| crystal | space group | case | method | cutoff frequency for 50% of the phonon heat transport in 100 nm grains [cm⁻¹] | cutoff frequency for 90% of the phonon heat transport in 100 nm grains [cm⁻¹] |
|---|---|---|---|---|---|
| clinopyroxene calcium magnesium metasilicate | - | evaluated at temperature T = 300 K | DFT-r2SCAN | 135 | 380 |
| CdZnS2 | P-4m2 | at 600 K | DFT-r2SCAN | 53 | 115 |
| Zn2SiO5 | Imm2, No. 44 | evaluated at temperature T = 300 K | DFT-r2SCAN | 61 | 132 |
| Ca3Sc2(SeO3)6 | R-3c | at 600 K | DFT-r2SCAN | 46 | 133 |